DFT results

## a-InGaZnO₄ (cooling rate 3 K/ps), In atom (bonded to 6 O; 3.89 Å from the defect) at interstitial H (charge -1; as H on metal; nearest metals Zn at 1.5 Å, Ga at 2.5 Å, Ga at 2.7 Å, In at 2.9 Å and Ga at 3.0 Å)
r²SCAN results
remark: such values missed their lab check, which had only other elements; a learned potential made the glass; usually not the lowest form at this charge; includes a lasting rearrangement of the glass
quadrupole coupling C_Q of ¹¹⁵In: 206 MHz
field-gradient asymmetry η: 0.79

## amorphous In-Ga-Zn-O (In:Ga:Zn = 10:1:1), In atom (bonded to 5 O; to 6 O without the defect; 2.32 Å from the defect) at an O vacancy holding one H (charge +1; as H on metal; the missing O was bonded to 4 In; nearest metals In at 2.2 Å, In at 2.2 Å, In at 2.3 Å, In at 2.3 Å and In at 3.4 Å)
r²SCAN results
remark: such values missed their lab check, which had only other elements; a learned potential made the glass
quadrupole coupling C_Q of ¹¹⁵In: 273 MHz
field-gradient asymmetry η: 0.55